formula & space group & theory & remark & result \\
\hline
tetragonal intermetallic Nd₂Ni₂In & P4/mbm, tetragonal & r²SCAN & metallic, and in good metals electrons carry most of the heat & K/G 2.34; speed of sound (longitudinal) 3.87 km/s; transverse sound velocity 2.02 km/s; average speed of sound 2.26 km/s; Debye temperature 242 K; theoretical minimum κ_L 0.57 W/mK \\
monoclinic CuNa₄O₆Po & C2/c, monoclinic & r2SCAN+U & - & calculated bandgap 1.31 eV \\
triclinic CsCuMnBr₆ (cesium copper manganese bromide) & P1, triclinic & r2SCAN+U+rVV10 & - & Cu magnetic moment -0.44 Bohr magnetons; Mn magnetic moment 3.96 Bohr magnetons \\
monoclinic La₅Sn₂O₁₂ (lanthanum tin oxide) & C2/m, monoclinic & HSE & - & calculated energy gap for one spin direction 5.25 eV \\
monoclinic Ac₂UPuN₄ (actinium uranium plutonium nitride) & P2/m, monoclinic & HSE & - & calculated bandgap 0.00 eV \\
elpasolite Cs2NaLuCl6 & Fm-3m & r2SCAN+rVV10 & - & mean atoms-in-molecules (AIM) charge on Cs 0.88 e; mean atoms-in-molecules (AIM) charge on Na 0.88 e; mean atoms-in-molecules (AIM) charge on Lu 2.13 e; mean atoms-in-molecules (AIM) charge on Cl -0.80 e \\
rhombohedral Mn₃Te₈ (manganese telluride) & R3̄, rhombohedral & r2SCAN+rVV10 & - & size of the spin moment per manganese atom with spin-orbit interaction included 4.25 Bohr magnetons; net spin moment with SOC 13.00 μB per formula unit \\
tetragonal intermetallic MgRhPt₂ & P4/mmm, tetragonal & r²SCAN & - & interband contribution to ε_2 at 3 eV 11; interband contribution to ε_2 at 5 eV 4.8 \\